DFT results

LAK run on InTe (Fm-3m), r2SCAN structure (remark: without dispersion, so weakly bound layers or chains may lie too far apart) finished: product of bulk resistivity and electron mean free path, ρ₀λ, for constant mean free path = 12.3 ×10⁻¹⁶ Ω m²
r2SCAN with spin–orbit coupling run on orthorhombic Nb2B3 (No. 63) (remark: not checked against measurements) finished: ρ₀λ product along a (constant mean free path approximation) = 10.9 ×10⁻¹⁶ Ω m², product of bulk resistivity and electron mean free path for current along b, with constant mean free path = 14.5 ×10⁻¹⁶ Ω m², c-axis ρ₀λ figure of merit in the constant-mean-free-path approximation = 8.65 ×10⁻¹⁶ Ω m², directionally averaged resistivity–mean free path product, constant-λ approximation = 10.9 ×10⁻¹⁶ Ω m²
DFT (PBEsol) run on orthorhombic Rh2Si (No. 62), r²SCAN meta-GGA geometry, axes labelled c, a, b from longest to shortest finished: ρ₀λ product along a (constant mean free path approximation) = 14.7 ×10⁻¹⁶ Ω m², product of bulk resistivity and electron mean free path for current along b, with constant mean free path = 15.8 ×10⁻¹⁶ Ω m², c-axis ρ₀λ figure of merit in the constant-mean-free-path approximation = 11.3 ×10⁻¹⁶ Ω m², product of bulk resistivity and electron mean free path ρ0λ (constant λ, conductivity averaged over directions) = 13.6 ×10⁻¹⁶ Ω m²
LAK run on Sc5Pd4Si6 (Immm), r2SCAN structure, axes a < b < c finished: ρ₀λ product along a (constant mean free path approximation) = 23.0 ×10⁻¹⁶ Ω m², product of bulk resistivity and electron mean free path for current along b, with constant mean free path = 42.6 ×10⁻¹⁶ Ω m², c-axis ρ₀λ figure of merit in the constant-mean-free-path approximation = 62.9 ×10⁻¹⁶ Ω m², product of bulk resistivity and electron mean free path ρ0λ (constant λ, conductivity averaged over directions) = 36.2 ×10⁻¹⁶ Ω m²
DFT (PBEsol) run on orthorhombic PtSi (No. 62) (remark: not checked against measurements; the phonons aren't converged; the lattice has imaginary phonons at 295 K in one or more functionals) finished: ρ₀λ product along a (constant mean free path approximation) = 16.0 ×10⁻¹⁶ Ω m², product of bulk resistivity and electron mean free path for current along b, with constant mean free path = 16.8 ×10⁻¹⁶ Ω m², c-axis ρ₀λ figure of merit in the constant-mean-free-path approximation = 18.9 ×10⁻¹⁶ Ω m², directionally averaged resistivity–mean free path product, constant-λ approximation = 17.2 ×10⁻¹⁶ Ω m²
LAK run on tetragonal BaIr2B2 (No. 139), after r2SCAN structural relaxation finished: ρ₀λ product along a (constant mean free path approximation) = 22.8 ×10⁻¹⁶ Ω m², c-axis ρ₀λ figure of merit in the constant-mean-free-path approximation = 41.1 ×10⁻¹⁶ Ω m², product of bulk resistivity and electron mean free path ρ0λ (constant λ, conductivity averaged over directions) = 26.8 ×10⁻¹⁶ Ω m²
TASK run on Heusler Cu2HfAl (Fm-3m) (remark: not checked against measurements) finished: product of bulk resistivity and electron mean free path, ρ₀λ, for constant mean free path = 11.9 ×10⁻¹⁶ Ω m²
DFT (PBEsol) run on ε-Ti2N (P42/mnm) (remark: not checked against measurements) finished: ρ₀λ product along a (constant mean free path approximation) = 19.1 ×10⁻¹⁶ Ω m², c-axis ρ₀λ figure of merit in the constant-mean-free-path approximation = 7.46 ×10⁻¹⁶ Ω m², directionally averaged resistivity–mean free path product, constant-λ approximation = 12.6 ×10⁻¹⁶ Ω m²
DFT (PBEsol) run on hexagonal CaCu5 (No. 191), after r2SCAN structural relaxation finished: ρ₀λ product along a (constant mean free path approximation) = 11.9 ×10⁻¹⁶ Ω m², c-axis ρ₀λ figure of merit in the constant-mean-free-path approximation = 6.78 ×10⁻¹⁶ Ω m², product of bulk resistivity and electron mean free path ρ0λ (constant λ, conductivity averaged over directions) = 9.50 ×10⁻¹⁶ Ω m²
LAK run on BaHg (Pm-3m), r2SCAN structure finished: product of bulk resistivity and electron mean free path, ρ₀λ, for constant mean free path = 14.3 ×10⁻¹⁶ Ω m²
r2SCAN meta-GGA run on CrB-type ZrSi (remark: not checked against measurements) finished: ρ₀λ product along a (constant mean free path approximation) = 26.0 ×10⁻¹⁶ Ω m², product of bulk resistivity and electron mean free path for current along b, with constant mean free path = 23.6 ×10⁻¹⁶ Ω m², c-axis ρ₀λ figure of merit in the constant-mean-free-path approximation = 20.8 ×10⁻¹⁶ Ω m², directionally averaged resistivity–mean free path product, constant-λ approximation = 23.3 ×10⁻¹⁶ Ω m²
r2SCAN meta-GGA run on tetragonal Cr2B, after r2SCAN structural relaxation (remark: the lattice has imaginary phonons at 295 K in one or more functionals) finished: ρ₀λ product along a (constant mean free path approximation) = 12.8 ×10⁻¹⁶ Ω m², c-axis ρ₀λ figure of merit in the constant-mean-free-path approximation = 5.46 ×10⁻¹⁶ Ω m², product of bulk resistivity and electron mean free path ρ0λ (constant λ, conductivity averaged over directions) = 8.83 ×10⁻¹⁶ Ω m²
r2SCAN with spin–orbit coupling run on orthorhombic YReB4 (No. 55), r2SCAN-relaxed structure, c < a < b finished: ρ₀λ product along a (constant mean free path approximation) = 22.4 ×10⁻¹⁶ Ω m², product of bulk resistivity and electron mean free path for current along b, with constant mean free path = 57.9 ×10⁻¹⁶ Ω m², c-axis ρ₀λ figure of merit in the constant-mean-free-path approximation = 29.3 ×10⁻¹⁶ Ω m², product of bulk resistivity and electron mean free path ρ0λ (constant λ, conductivity averaged over directions) = 31.2 ×10⁻¹⁶ Ω m²
r2SCAN with spin–orbit coupling run on cubic Au (No. 225), after r2SCAN structural relaxation finished: product of bulk resistivity and electron mean free path, ρ₀λ, for constant mean free path = 8.54 ×10⁻¹⁶ Ω m²
HSE06 hybrid DFT run on hexagonal ScAuAl (No. 190), after r2SCAN structural relaxation finished: ρ₀λ product along a (constant mean free path approximation) = 41.3 ×10⁻¹⁶ Ω m², c-axis ρ₀λ figure of merit in the constant-mean-free-path approximation = 17.9 ×10⁻¹⁶ Ω m², product of bulk resistivity and electron mean free path ρ0λ (constant λ, conductivity averaged over directions) = 28.7 ×10⁻¹⁶ Ω m²
r2SCAN meta-GGA run on hexagonal Y2Ni12P7 (No. 174), after r2SCAN structural relaxation finished: ρ₀λ product along a (constant mean free path approximation) = 56.7 ×10⁻¹⁶ Ω m², c-axis ρ₀λ figure of merit in the constant-mean-free-path approximation = 13.8 ×10⁻¹⁶ Ω m², product of bulk resistivity and electron mean free path ρ0λ (constant λ, conductivity averaged over directions) = 27.8 ×10⁻¹⁶ Ω m²